When rhombohedral RbCd3(CO3)4 in R32, no. 155 is calculated with r2SCAN, the total magnetic moment per atom is 0.05 Bohr magnetons per atom. We ran r²SCAN+U on monoclinic V2P2O7 in C2/m, no. 12 and found that its total magnetic moment per atom is 0.00 Bohr magnetons per atom. When monoclinic Ba2Ca2Rh in C2/m, no. 12 is calculated with r²SCAN+rVV10, the total magnetic moment per atom is 0.04 Bohr magnetons per atom. We ran r²SCAN+U on rhombohedral TlHg2UI6 in R-3, no. 148 and found that its total magnetic moment per atom is 0.00 Bohr magnetons per atom. We ran r²SCAN+U on Ra2FePuO6 in Fm-3m and found that its total magnetic moment per atom is 0.80 Bohr magnetons per atom. We ran r2SCAN on trigonal FeCoGa in P-3m1, no. 164 and found that its total magnetic moment per atom is 1.31 Bohr magnetons per atom. We ran r2SCAN on tetragonal Ti2TaZn2 in I4/mmm, no. 139 and found that its total magnetic moment per atom is 0.00 Bohr magnetons per atom. When orthorhombic Y4C2Te in Cmcm, no. 63 is calculated with r2SCAN, the total magnetic moment per atom is 0.00 Bohr magnetons per atom. We ran r2SCAN on hexagonal FeMoN2 in P63/mmc, no. 194 and found that its total magnetic moment per atom is 0.00 Bohr magnetons per atom. We ran r2SCAN on orthorhombic Y12Co5Bi in Immm, no. 71 and found that its total magnetic moment per atom is 0.00 Bohr magnetons per atom. When tetragonal CrZrVO6 in P42nm, no. 102 is calculated with r²SCAN+U, the total magnetic moment per atom is 0.33 Bohr magnetons per atom. When NaNpWO4(SO4) in C2 is calculated with r²SCAN+U, the total magnetic moment per atom is 0.33 Bohr magnetons per atom. We ran r2SCAN on rhombohedral Sc3O in R-3c, no. 167 and found that its total magnetic moment per atom is 0.00 Bohr magnetons per atom. We ran r²SCAN+U on monoclinic CuMgP2O7 in P21/c, no. 14 and found that its total magnetic moment per atom is 0.00 Bohr magnetons per atom. When Zr6CoRh2 in Amm2 is calculated with r2SCAN, the total magnetic moment per atom is 0.00 Bohr magnetons per atom. We ran r2SCAN on Y2Co2Al in Immm and found that its total magnetic moment per atom is 0.46 Bohr magnetons per atom. When Cs5Am2S4ICl8 in Immm is calculated with r²SCAN+rVV10, the total magnetic moment per atom is 0.00 Bohr magnetons per atom. When tetragonal Sc2FeGa in P4/mmm, no. 123 is calculated with r2SCAN, the total magnetic moment per atom is 0.00 Bohr magnetons per atom. We ran r²SCAN+U+rVV10 on trigonal KLiWBr6 in P-31c, no. 163 and found that its total magnetic moment per atom is 0.22 Bohr magnetons per atom. We ran r2SCAN on tetragonal NpFeCoP2 in I-4m2, no. 119 and found that its total magnetic moment per atom is 0.00 Bohr magnetons per atom. We ran r²SCAN+rVV10 on triclinic C7H9CuNO7P2 in P-1, no. 2 and found that its total magnetic moment per atom is 0.00 Bohr magnetons per atom. When hexagonal Y2MnAl3 in P63/mmc, no. 194 is calculated with r2SCAN, the total magnetic moment per atom is 0.60 Bohr magnetons per atom. We ran r²SCAN+U on tetragonal RbRaUO4 in I4mm, no. 107 and found that its total magnetic moment per atom is 0.00 Bohr magnetons per atom. When tetragonal Cr3Ir5 in I4/mmm, no. 139 is calculated with r2SCAN, the total magnetic moment per atom is 0.00 Bohr magnetons per atom.